First-principles data

C14H10O10 (space group P-1, no. 2) | r2SCAN+rVV10 | minimum hydrogen–oxygen bond distance d_min 0.97 angstrom | minimum carbon–hydrogen bond distance d_min 1.08 angstrom | minimum carbon–oxygen bond distance d_min 1.22 angstrom | NN C–C separation 1.39 angstrom
cesium rubidium thallium chloride (CsRbTl2Cl4) (space group P2/m, no. 10) | r2SCAN+rVV10 | minimum thallium–chlorine bond distance d_min 3.18 angstrom | minimum rubidium–chlorine bond distance d_min 3.30 angstrom | minimum cesium–chlorine bond distance d_min 3.37 angstrom
SrAg2GaAl (space group Imm2) | r2SCAN meta-GGA | minimum silver–gallium bond distance d_min 2.59 angstrom | minimum gallium–aluminum bond distance d_min 2.63 angstrom | minimum strontium–silver bond distance d_min 3.40 angstrom
PtCs2Po2 (space group Immm, no. 71) | r2SCAN+rVV10 | minimum platinum–polonium bond distance d_min 2.75 angstrom | minimum cesium–polonium bond distance d_min 3.82 angstrom
Ba2SrAg2 (space group P4/mbm) | r2SCAN meta-GGA | NN Ag–Ag separation 2.99 angstrom | minimum barium–silver bond distance d_min 3.55 angstrom | minimum strontium–silver bond distance d_min 3.56 angstrom
Hf2Ti4Al3N3 (space group C2/c) | r2SCAN meta-GGA | minimum titanium–nitrogen bond distance d_min 2.07 angstrom | minimum hafnium–nitrogen bond distance d_min 2.25 angstrom | NN Al–Al separation 2.72 angstrom
manganese zinc nitride (Mn2ZnN) (space group R3m, no. 160) | r2SCAN meta-GGA | minimum manganese–nitrogen bond distance d_min 2.03 angstrom | minimum manganese–zinc bond distance d_min 2.71 angstrom
Ba-Ca-Au compound BaCa2Au6 (space group Immm, no. 71) | r2SCAN meta-GGA | NN Au–Au separation 2.75 angstrom | minimum calcium–gold bond distance d_min 3.00 angstrom | minimum barium–gold bond distance d_min 3.25 angstrom
ordered Mg0.25Cd0.75O (space group Pmmm, no. 47) | r2SCAN meta-GGA | minimum magnesium–oxygen bond distance d_min 2.19 angstrom | minimum cadmium–oxygen bond distance d_min 2.28 angstrom
Tl2CuBrCl3 (space group Cmmm) | r2SCAN+U+rVV10 | minimum copper–chlorine bond distance d_min 2.27 angstrom | minimum copper–bromine bond distance d_min 2.73 angstrom | minimum thallium–bromine bond distance d_min 3.20 angstrom
thulium iridium germanide (Tm4Ir7Ge6) (space group Im-3m, no. 229) | r2SCAN meta-GGA | minimum iridium–germanium bond distance d_min 2.57 angstrom | minimum thulium–iridium bond distance d_min 2.93 angstrom
Ti-Rh-In compound Ti2RhIn (space group P4/mmm, no. 123) | r2SCAN meta-GGA | minimum titanium–rhodium bond distance d_min 2.68 angstrom | NN In–In separation 2.92 angstrom
BaLaGa4 (space group Immm) | r2SCAN meta-GGA | NN Ga–Ga separation 2.51 angstrom | minimum lanthanum–gallium bond distance d_min 3.38 angstrom | minimum barium–gallium bond distance d_min 3.40 angstrom
ZnSb2 (space group P43212) | r2SCAN+rVV10 | minimum zinc–antimony bond distance d_min 2.62 angstrom
PbCsBrF2 (space group Cmcm, no. 63) | r2SCAN meta-GGA | minimum lead–fluorine bond distance d_min 2.34 angstrom | minimum cesium–fluorine bond distance d_min 3.01 angstrom | minimum lead–bromine bond distance d_min 3.54 angstrom
Sr8NiZn2 (space group C2/m) | r2SCAN+rVV10 | NN Zn–Zn separation 2.69 angstrom | minimum strontium–nickel bond distance d_min 2.87 angstrom | minimum strontium–zinc bond distance d_min 3.22 angstrom